{"formula": "MgB2C", "sg": "Amm2", "case": "spin-orbit: if heavy", "xc": "phonons alone in r2SCAN, at 300 K", "electron-phonon resistivity ρe-ph at room temperature [μΩ cm]": 15.50, "r2SCAN electron mean free path at room temperature, including any spin-orbit correction [nm]": 20.5}
{"formula": "Hf₃B₂N₂", "sg": "No. 166", "case": "spin-orbit: if heavy", "xc": "the Boltzmann equation for a metal (on r2SCAN's electron-phonon coupling, with PBEsol's spin-orbit correction)", "electron-phonon resistivity ρe-ph at room temperature [μΩ cm]": 16.57, "electrical resistivity due to phonon scattering at room temperature in the direction of highest conductivity (r²SCAN plus any spin-orbit coupling correction) [μΩ cm]": 13.67, "resistivity along the most resistive direction divided by that along the least resistive (r²SCAN, any spin-orbit correction included)": 2.10, "r2SCAN electron mean free path at room temperature, including any spin-orbit correction [nm]": 9.9, "Drude relaxation time at room temperature (r2SCAN, with any spin-orbit correction) [fs]": 10.6, "electrical resistivity of a square nanowire 8 nm wide at room temperature (r2SCAN, with any SOC correction) [μΩ cm]": 29.1}
{"formula": "LaMn2Ge2", "sg": "I4/mmm", "xc": "phonons alone in PBEsol, with the spins held in order, at 300 K", "remark": "relaxed again to a volume 9% smaller than its try's", "electron-phonon resistivity ρe-ph at room temperature [μΩ cm]": 201.14, "phonon-limited electron mean free path at room temperature [nm]": 1.7}
{"formula": "Al₂B₃", "sg": "No. 166", "case": "spin-orbit: if heavy", "xc": "phonons alone in r2SCAN, at 300 K", "electron-phonon resistivity ρe-ph at room temperature [μΩ cm]": 5.88, "r2SCAN electron mean free path at room temperature, including any spin-orbit correction [nm]": 18.4}
{"formula": "MnFe3Co4", "sg": "Im-3m", "xc": "phonons alone in PBEsol, with the spins held in order, at 300 K", "electron-phonon resistivity ρe-ph at room temperature [μΩ cm]": 4.06, "phonon-limited electron mean free path at room temperature [nm]": 49.2}
{"formula": "GdFePd₆", "sg": "No. 225", "xc": "phonons alone in PBEsol, with the spins held in order, at 300 K", "electron-phonon resistivity ρe-ph at room temperature [μΩ cm]": 12.10, "phonon-limited electron mean free path at room temperature [nm]": 21.0}
{"formula": "NbBeSi", "sg": "No. 194", "case": "spin-orbit: if heavy", "xc": "phonons alone in r2SCAN, at 300 K", "electron-phonon resistivity ρe-ph at room temperature [μΩ cm]": 16.40, "r2SCAN electron mean free path at room temperature, including any spin-orbit correction [nm]": 8.0}
{"formula": "LiTi₃N₄", "sg": "No. 12", "case": "spin-orbit: if heavy", "xc": "phonons alone in r2SCAN, at 300 K", "electron-phonon resistivity ρe-ph at room temperature [μΩ cm]": 30.38, "r2SCAN electron mean free path at room temperature, including any spin-orbit correction [nm]": 6.9}
{"formula": "Zr₄MoGe₃", "sg": "No. 162", "case": "spin-orbit: if heavy", "xc": "phonons alone in r2SCAN, at 300 K", "electron-phonon resistivity ρe-ph at room temperature [μΩ cm]": 104.87, "300 K mean free path of conduction electrons [nm]": 3.5}
{"formula": "NiCu₃Zn₂", "sg": "No. 123", "case": "spin-orbit: if heavy", "xc": "phonons alone in r2SCAN, at 300 K", "electron-phonon resistivity ρe-ph at room temperature [μΩ cm]": 3.46, "r2SCAN electron mean free path at room temperature, including any spin-orbit correction [nm]": 27.4}
{"formula": "Sc₂VB₄N", "sg": "No. 166", "case": "spin-orbit: if heavy", "xc": "phonons alone in r2SCAN, at 300 K", "electron-phonon resistivity ρe-ph at room temperature [μΩ cm]": 14.05, "r2SCAN electron mean free path at room temperature, including any spin-orbit correction [nm]": 13.6}
{"formula": "Sc₃P₂S", "sg": "No. 194", "case": "spin-orbit: if heavy", "xc": "phonons alone in r2SCAN, at 300 K", "electron-phonon resistivity ρe-ph at room temperature [μΩ cm]": 16.97, "r2SCAN electron mean free path at room temperature, including any spin-orbit correction [nm]": 15.0}
{"formula": "YRhAl₅", "sg": "No. 123", "case": "spin-orbit: if heavy", "xc": "phonons alone in r2SCAN, at 300 K", "electron-phonon resistivity ρe-ph at room temperature [μΩ cm]": 11.31, "r2SCAN electron mean free path at room temperature, including any spin-orbit correction [nm]": 15.7}
{"formula": "ZrTiCN", "sg": "No. 160", "case": "spin-orbit: if heavy", "xc": "phonons alone in r2SCAN, at 300 K", "electron-phonon resistivity ρe-ph at room temperature [μΩ cm]": 15.42, "r2SCAN electron mean free path at room temperature, including any spin-orbit correction [nm]": 6.7}
{"formula": "GdFeNi", "sg": "Imma", "xc": "phonons alone in PBEsol, with the spins held in order, at 300 K", "electron-phonon resistivity ρe-ph at room temperature [μΩ cm]": 43.55, "phonon-limited electron mean free path at room temperature [nm]": 9.2}
{"formula": "Ni₂Zn₂Ga", "sg": "No. 164", "case": "spin-orbit: if heavy", "xc": "phonons alone in r2SCAN, at 300 K", "electron-phonon resistivity ρe-ph at room temperature [μΩ cm]": 10.78, "r2SCAN electron mean free path at room temperature, including any spin-orbit correction [nm]": 7.6}
{"formula": "MnFe₂Co₃", "sg": "No. 164", "xc": "phonons alone in PBEsol, with the spins held in order, at 300 K", "electron-phonon resistivity ρe-ph at room temperature [μΩ cm]": 5.03, "phonon-limited electron mean free path at room temperature [nm]": 46.9}
{"formula": "Zr₈N₇", "sg": "No. 225", "case": "spin-orbit: if heavy", "xc": "phonons alone in r2SCAN, at 300 K", "electron-phonon resistivity ρe-ph at room temperature [μΩ cm]": 58.37, "r2SCAN electron mean free path at room temperature, including any spin-orbit correction [nm]": 3.1}
{"formula": "D022 HfAl₃", "case": "spin-orbit: if heavy", "xc": "the Boltzmann equation for a metal (on r2SCAN's electron-phonon coupling, with PBEsol's spin-orbit correction)", "electron-phonon resistivity ρe-ph at room temperature [μΩ cm]": 9.64, "electrical resistivity due to phonon scattering at room temperature in the direction of highest conductivity (r²SCAN plus any spin-orbit coupling correction) [μΩ cm]": 9.38, "resistivity along the most resistive direction divided by that along the least resistive (r²SCAN, any spin-orbit correction included)": 1.09, "r2SCAN electron mean free path at room temperature, including any spin-orbit correction [nm]": 16.9, "Drude relaxation time at room temperature (r2SCAN, with any spin-orbit correction) [fs]": 20.5, "electrical resistivity of a square nanowire 8 nm wide at room temperature (r2SCAN, with any SOC correction) [μΩ cm]": 28.6}
{"formula": "Mg₂Cu₃Ga", "sg": "No. 166", "case": "spin-orbit: if heavy", "xc": "phonons alone in r2SCAN, at 300 K", "electron-phonon resistivity ρe-ph at room temperature [μΩ cm]": 6.25, "r2SCAN electron mean free path at room temperature, including any spin-orbit correction [nm]": 21.5}
{"formula": "Fe₂Ni₃Cu", "sg": "No. 65", "xc": "phonons alone in PBEsol, with the spins held in order, at 300 K", "electron-phonon resistivity ρe-ph at room temperature [μΩ cm]": 3.65, "phonon-limited electron mean free path at room temperature [nm]": 45.0}
{"formula": "ScMgB₄", "sg": "No. 51", "case": "spin-orbit: if heavy", "xc": "phonons alone in r2SCAN, at 300 K", "electron-phonon resistivity ρe-ph at room temperature [μΩ cm]": 11.43, "r2SCAN electron mean free path at room temperature, including any spin-orbit correction [nm]": 19.6}
{"formula": "NbMnFeCo", "sg": "F-43m", "xc": "phonons alone in PBEsol, with the spins held in order, at 300 K", "electron-phonon resistivity ρe-ph at room temperature [μΩ cm]": 15.32, "phonon-limited electron mean free path at room temperature [nm]": 11.6}
{"formula": "MgTa3B8", "sg": "P6/mmm", "case": "spin-orbit: if heavy", "xc": "the Boltzmann equation for a metal (on r2SCAN's electron-phonon coupling, with PBEsol's spin-orbit correction)", "electron-phonon resistivity ρe-ph at room temperature [μΩ cm]": 17.38, "electrical resistivity due to phonon scattering at room temperature in the direction of highest conductivity (r²SCAN plus any spin-orbit coupling correction) [μΩ cm]": 14.82, "resistivity along the most resistive direction divided by that along the least resistive (r²SCAN, any spin-orbit correction included)": 1.28, "r2SCAN electron mean free path at room temperature, including any spin-orbit correction [nm]": 9.4, "Drude relaxation time at room temperature (r2SCAN, with any spin-orbit correction) [fs]": 11.8, "electrical resistivity of a square nanowire 8 nm wide at room temperature (r2SCAN, with any SOC correction) [μΩ cm]": 29.7}
{"formula": "LiNi₂Si", "sg": "No. 225", "case": "spin-orbit: if heavy", "xc": "phonons alone in r2SCAN, at 300 K", "electron-phonon resistivity ρe-ph at room temperature [μΩ cm]": 6.22, "r2SCAN electron mean free path at room temperature, including any spin-orbit correction [nm]": 13.9}
{"formula": "YScFe₄", "sg": "No. 216", "xc": "phonons alone in PBEsol, with the spins held in order, at 300 K", "remark": "relaxed again to a volume 9% smaller than its try's", "electron-phonon resistivity ρe-ph at room temperature [μΩ cm]": 23.21, "phonon-limited electron mean free path at room temperature [nm]": 5.7}
{"formula": "Hf4CN3", "sg": "Pm-3m", "case": "spin-orbit: if heavy", "xc": "the Boltzmann equation for a metal (on r2SCAN's electron-phonon coupling, with PBEsol's spin-orbit correction)", "electron-phonon resistivity ρe-ph at room temperature [μΩ cm]": 14.85, "electrical resistivity due to phonon scattering at room temperature in the direction of highest conductivity (r²SCAN plus any spin-orbit coupling correction) [μΩ cm]": 14.85, "resistivity along the most resistive direction divided by that along the least resistive (r²SCAN, any spin-orbit correction included)": 1.00, "r2SCAN electron mean free path at room temperature, including any spin-orbit correction [nm]": 6.2, "Drude relaxation time at room temperature (r2SCAN, with any spin-orbit correction) [fs]": 5.9, "electrical resistivity of a square nanowire 8 nm wide at room temperature (r2SCAN, with any SOC correction) [μΩ cm]": 23.1}
{"formula": "ScAl₂C₂", "sg": "No. 164", "case": "spin-orbit: if heavy", "xc": "phonons alone in r2SCAN, at 300 K", "electron-phonon resistivity ρe-ph at room temperature [μΩ cm]": 19.39, "r2SCAN electron mean free path at room temperature, including any spin-orbit correction [nm]": 8.1}
{"formula": "Sc₃BeB₅", "sg": "No. 189", "case": "spin-orbit: if heavy", "xc": "phonons alone in r2SCAN, at 300 K", "electron-phonon resistivity ρe-ph at room temperature [μΩ cm]": 13.86, "r2SCAN electron mean free path at room temperature, including any spin-orbit correction [nm]": 10.5}
{"formula": "HfTi₄InGaC₃", "sg": "No. 160", "case": "spin-orbit: if heavy", "xc": "the Boltzmann equation for a metal (on r2SCAN's electron-phonon coupling, with PBEsol's spin-orbit correction)", "electron-phonon resistivity ρe-ph at room temperature [μΩ cm]": 16.58, "electrical resistivity due to phonon scattering at room temperature in the direction of highest conductivity (r²SCAN plus any spin-orbit coupling correction) [μΩ cm]": 11.52, "resistivity along the most resistive direction divided by that along the least resistive (r²SCAN, any spin-orbit correction included)": 11.75, "r2SCAN electron mean free path at room temperature, including any spin-orbit correction [nm]": 12.8, "Drude relaxation time at room temperature (r2SCAN, with any spin-orbit correction) [fs]": 25.2, "electrical resistivity of a square nanowire 8 nm wide at room temperature (r2SCAN, with any SOC correction) [μΩ cm]": 20.2}
{"formula": "Sc3Pd7Au2", "sg": "P4/mmm", "case": "spin-orbit: if heavy", "xc": "the Boltzmann equation for a metal (on r2SCAN's electron-phonon coupling, with PBEsol's spin-orbit correction)", "electron-phonon resistivity ρe-ph at room temperature [μΩ cm]": 6.40, "electrical resistivity due to phonon scattering at room temperature in the direction of highest conductivity (r²SCAN plus any spin-orbit coupling correction) [μΩ cm]": 6.33, "resistivity along the most resistive direction divided by that along the least resistive (r²SCAN, any spin-orbit correction included)": 1.02, "r2SCAN electron mean free path at room temperature, including any spin-orbit correction [nm]": 49.3, "Drude relaxation time at room temperature (r2SCAN, with any spin-orbit correction) [fs]": 61.3, "electrical resistivity of a square nanowire 8 nm wide at room temperature (r2SCAN, with any SOC correction) [μΩ cm]": 21.0}
{"formula": "Zr₄CN₃", "sg": "No. 156", "case": "spin-orbit: if heavy", "xc": "phonons alone in r2SCAN, at 300 K", "electron-phonon resistivity ρe-ph at room temperature [μΩ cm]": 43.27, "r2SCAN electron mean free path at room temperature, including any spin-orbit correction [nm]": 4.2}